{"compound": "K3Na(SO4)2", "space_group": "P-3m1", "system": "(0001) face", "method": "r²SCAN+rVV10", "surface formation energy [J m-2]": 0.49}
{"compound": "K6Pb2O5", "space_group": "P-1", "method": "r2SCAN", "mass per unit volume [g/cm³]": 4.09, "ΔE vs. competing phases [meV atom⁻¹]": -10, "cohesive energy of the solid [eV atom⁻¹]": 3.31}
{"compound": "Fe2O(PO4)", "space_group": "C2/c", "system": "gap: HSE06, wavelength: 589, thickness: 200", "method": "an independent-particle absorption spectrum (r²SCAN+U, shifted to HSE06's gap)", "calculated absorption onset offset E_onset − Eg [eV]": 0.15, "n at 589 nm": 1.67, "birefringence at a wavelength of 589 nm": 0.640}
{"compound": "Hf2ZrN4", "space_group": "Cmcm", "method": "r²SCAN with independent particles and HSE06's gap, at long wavelengths", "Δn(ω→0) in the IPA": 0.394, "n(0) (IPA)": 3.10}
{"compound": "Pa3Ru9B2", "space_group": "P-3m1", "method": "r2SCAN", "magnetic moment [μB per atom]": 0.00}
{"compound": "La4O4Se2S", "space_group": "Amm2", "system": "temperature: 300, mass of: Se, mass: 32.1", "method": "Boltzmann equation in r²SCAN, with Se's mass set to 32.1", "wave-like tunneling fraction of the lattice thermal conductivity at 300 K from the Boltzmann transport equation in r2SCAN with the mass of one element altered [%]": 4.96, "4-phonon to total scattering rate ratio τ_4ph⁻¹/τ_tot⁻¹ for heat-carrying modes with one element's mass rescaled (phonon BTE, r2SCAN, 300 K) [%]": 6.0, "Λ50 at 300 K (phonon BTE, r2SCAN, mass of one element changed) [nm]": 25.3, "lattice thermal conductivity along the a axis at 300 K from the Boltzmann transport equation in r2SCAN with the atomic mass of one element changed [W/(m K)]": 4.79, "r2SCAN lattice thermal conductivity κ_lat in the b direction at 300 K from the Boltzmann transport equation with one element's mass altered [W/(m K)]": 6.40, "r²SCAN Boltzmann transport lattice thermal conductivity κ_lat along c at 300 K with an artificial mass for one element [W/(m K)]": 2.69}
{"compound": "cubic Ti3Sb", "method": "r2SCAN", "mass per unit volume [g/cm³]": 6.17, "ΔE vs. competing phases [meV atom⁻¹]": -31, "cohesive energy of the solid [eV atom⁻¹]": 4.59, "DOS at EF [per eV per atom]": 0.64}
{"compound": "Sc4In2O", "space_group": "I4/mmm", "method": "r2SCAN", "luminous transmittance in daylight (10 nm film) [%]": 34, "−ε1/ε2 at 633 nm": 0.11, "optical reflectance for 633 nm light [%]": 52, "polarization contrast in reflectance at 633 nm [points]": 1, "imaginary part of the interband dielectric function averaged over 800–2500 nm": 32.4, "⟨σ_abs⟩/V over the 700–1350 nm band for a small sphere in H₂O [μm² per μm³]": 5.2}
{"compound": "YZr", "space_group": "Pbcm", "system": "(100) face", "method": "PBEsol", "surface formation energy [J m-2]": 0.83}
{"compound": "SrV2O5", "space_group": "Pmmn", "system": "temperature: 300", "method": "Boltzmann equation in PET-OMat, on a structure that the potential relaxed and DFT didn't", "remark": "without scattering by spins", "average lattice thermal conductivity at 300 K from the Boltzmann transport equation with a machine-learned potential [W/(m K)]": 5.23, "MLIP-BTE lattice thermal conductivity κL in the best-conducting direction at 300 K [W/(m K)]": 7.45, "κL along the lowest-κ direction at 300 K (MLIP, BTE) [W/(m K)]": 3.48, "lattice thermal conductivity anisotropy ratio κ_max/κ_min at 300 K (BTE, machine-learned potential)": 2.14, "direction-averaged LTC in the isotopically pure limit at 300 K (MLP-based phonon BTE) [W/(m K)]": 5.24, "BTE-calculated a-axis lattice thermal conductivity κL at T = 300 K using a machine learning potential (MLP) [W/(m K)]": 7.45}
{"compound": "In7Te10", "space_group": "R32", "method": "r²SCAN+rVV10", "static k value": 12.1}
{"compound": "AgInTeSe", "space_group": "I212121", "method": "phonons at Γ and the response to a field (r²SCAN+rVV10)", "static relative permittivity supplied to AMSET": 11.9, "effective polar-optical-phonon (POP) energy [meV]": 21}
{"compound": "GdI2Br", "space_group": "C2/m", "method": "r2SCAN", "magnetic moment [μB per atom]": 0.00}
{"compound": "Na2ZnSiTe4", "space_group": "I-42m", "method": "r2SCAN", "formation energy per atom [eV atom⁻¹]": -0.62}
{"compound": "La3S4", "space_group": "I-43d", "method": "r2SCAN", "relative width of the superconducting gap distribution on the Fermi surface in r2SCAN, with any spin-orbit coupling correction [%]": 14, "London magnetic penetration depth of the defect-free crystal (r2SCAN plus any SOC correction) [nm]": 151, "r2SCAN superconducting coherence length in the clean limit, including any spin-orbit correction [nm]": 5, "product λ⟨ω²⟩ of EPC constant and mean square phonon frequency in r2SCAN, with any SOC correction [meV²]": 360, "logarithmic average phonon frequency ω_log [meV]": 11.7}
{"compound": "Rb3In2As2", "space_group": "Immm", "method": "r²SCAN+rVV10", "mass per unit volume [g/cm³]": 4.22, "ΔE vs. competing phases [meV atom⁻¹]": 43, "cohesive energy of the solid [eV atom⁻¹]": 2.48, "DOS at EF [per eV per atom]": 0.34}
{"compound": "wurtzite CdO", "space_group": "P63mc", "method": "HSE06", "calculated electronic band gap [eV]": 1.11, "experimental value": "CdO (Fm-3m): optical gap = 2.1 eV (mostly optical data, may exceed electronic gap)"}
{"compound": "LiVF3", "space_group": "R3c", "system": "(01-12) surface", "method": "r²SCAN+U", "remark": "may be polar", "surface formation energy [J m-2]": 0.78}
{"compound": "Al7BN8", "space_group": "Cm", "method": "r2SCAN", "high-frequency dielectric constant": 4.34, "lowest zone-center optical phonon frequency [cm⁻¹]": 241, "highest phonon frequency at Γ with the non-analytical term correction [cm⁻¹]": 959, "mean infrared-active phonon frequency [cm⁻¹]": 566}
{"compound": "AgZn2AlTe4", "space_group": "I-4", "method": "HSE06", "formation energy per atom [eV atom⁻¹]": -0.55}
{"compound": "ScAl2Ge", "space_group": "I4/mmm", "method": "r2SCAN", "elastic shear modulus [GPa]": 71, "elastic modulus [GPa]": 169}
{"compound": "K2Pb2Ge2O7", "space_group": "P-3", "method": "r²SCAN+rVV10", "formation energy per atom [eV atom⁻¹]": -1.80}
{"compound": "Ca3InN3", "space_group": "P6_3/m", "method": "r2SCAN", "static k value": 16.2}
{"compound": "HgZn3Se4", "space_group": "Pmn2_1", "system": "temperature: 300, mass of: Hg, mass: 24.3", "method": "Boltzmann equation in r²SCAN+rVV10, with Hg's mass set to 24.3", "directionally averaged κL at 300 K from the r2SCAN phonon BTE with one element's mass altered [W/(m K)]": 6.19, "lattice thermal conductivity along the most conductive direction at 300 K (BTE, r2SCAN, atomic mass of one element changed) [W/(m K)]": 6.38, "lowest directional κL at 300 K (r2SCAN, phonon BTE, mass of one element altered) [W/(m K)]": 6.05, "κL,max/κL,min at 300 K (r²SCAN, BTE, mass of one element modified)": 1.05, "orientationally averaged lattice thermal conductivity κl at 300 K with monoisotopic elements and mass substitution on one species (Peierls–Boltzmann equation, r2SCAN) [W/(m K)]": 6.30, "average phonon linewidth-to-frequency ratio at 300 K from the r2SCAN Boltzmann transport equation with the mass of one element modified [%]": 1.89}